Computed values

When Ta2RuCN2 in No. 8 is calculated with DFT-PBE, the density is 11.93 g/cm³, the mean distance to the nearest neighbour is 2.061 Å, the lattice constant a is 10.69 Å, the lattice constant b is 2.939 Å, the lattice constant c is 4.826 Å and the β of the conventional cell is 112.7 °. We ran DFT-PBE on Al4Cr3C6 in R-3m and found that its magnetic moment is 0.37 μB/atom. We ran PBE+D3 on In2AuSb3 in Imm2 and found that its density of states within about 0.2 eV of the Fermi level is 0.447 states/eV per atom. When ZrSn3S8 in No. 12 is calculated with PBE+D3(BJ), the formation energy is -0.78 eV/atom. We ran DFT-r2SCAN on In5GaAl2N8 in No. 8 (-3.6% (001) biaxial strain, out-of-plane dimension fixed) and found that its hole mass (harmonic mean over directions) is 0.440 m_e, its energy relative to the unstrained cell is 43.63 meV/atom and its mean in-plane stress, positive in tension is -14.93 GPa. We ran DFT-PBEsol on LiMgPt4 in P-6 (+1.2% biaxial strain in the (0001) plane) and found that its density of states within about 0.2 eV of the Fermi level is 0.494 states/eV per atom, its energy relative to the unstrained cell is 4.667 meV/atom and its mean in-plane stress, positive in tension is 4.177 GPa. When Sn2GeSb in Cm is calculated with PET-MAD-S 1.6 (machine-learned potential), the bulk modulus is 54 GPa. We ran RPBE on B2 nickel monosilicide in No. 221 and found that its density of states within about 0.2 eV of the Fermi level is 0.353 states/eV per atom, its mean Fermi velocity is 6.767 10⁵ m/s and its energy relative to the P213 structure is 129.3 meV/atom. We ran DFT-PBEsol on CdInAlO4 in R3m (-0.5% uniaxial strain along [0001]) and found that its mean transverse strain is 0.190 %. When Zr2TaNbN4 in No. 187 is calculated with DFT-PBEsol (remark: without LO-TO splitting), the highest zone-center phonon is 664 cm-1. When a sheet of CrOCl is calculated with PBE+U, the magnetic moment is 1.00 μB/atom. We ran DFT (LDA) on InSb3Se2Te4 in R3m and found that its formation energy is -0.20 eV/atom. We ran DFT (LDA) on NbMoS2Se2 in No. 156 and found that its density of states within about 0.4 eV of the Fermi level is 0.430 states/eV per atom. We ran PBE+U on Cr5Ag7O12 in C2 and found that its lattice constant a is 6.316 Å, its lattice constant b is 9.259 Å, its lattice constant c is 9.996 Å and its β of the conventional cell is 99.10 °. We ran DFT-PBEsol on In2AlGaN4 in No. 8 (ε_biax = -1% in the (100) plane) and found that its lattice constant a is 12.27 Å, its lattice constant b is 3.293 Å, its lattice constant c is 5.749 Å, its density is 6.158 g/cm³, its mean distance to the nearest neighbour is 1.966 Å and its shortest distance from Ga to its first shell of neighbours is 1.948 Å. When CeZrNi4 in F-43m is calculated with DFT-PBEsol, the density of states within about 0.2 eV of the Fermi level is 1.490 states/eV per atom. When Zn2SnGeO6 in R3 is calculated with rigid-ion Morse (force field), the volume is 10.2 Å³/atom. When In2AlAs3 in I-4m2 (-2.4% biaxial strain in the (110) plane) is calculated with PET-OMat-S (machine-learned potential), the volume is 26.7 Å³/atom. We ran DFT-PBE on GeSi5N8 in No. 6 (ε_biax = -1.2% in the (001) plane) and found that its lattice constant a is 7.623 Å, its lattice constant b is 2.920 Å, its lattice constant c is 7.770 Å, its density is 3.579 g/cm³, its mean distance to the nearest neighbour is 1.742 Å and its shortest distance from Ge to its first shell of neighbours is 1.805 Å. When IrNi3Ge2Si2 in No. 6 is calculated with r²SCAN+rVV10 (remark: doubtful: it includes the strain energy of another functional's geometry), the formation energy is -0.43 eV/atom. We ran DFT (LDA) on hafnium(IV) oxide in No. 137 and found that its lowest optical phonon at the zone centre (negative if imaginary) is 109.3 cm⁻¹, its mean electronic relative permittivity is 5.170 and its long-wavelength refractive index (mean over directions) is 2.274. As measured, HfO2 (phase not stated) has an electronic permittivity of 4 (refractive index squared) and a refractive index of 1.95 (infrared). When KInSe2 in No. 115 is calculated with optB88-vdW, the hole mass (harmonic mean over directions) is 1.687 m_e. We ran PBE+U on Fe5AgF12 in No. 65 and found that its formation energy is -2.42 eV/atom. When Ge3SiO8 in No. 148 is calculated with DFT-HSE06, the calculated band gap is 3.41 eV.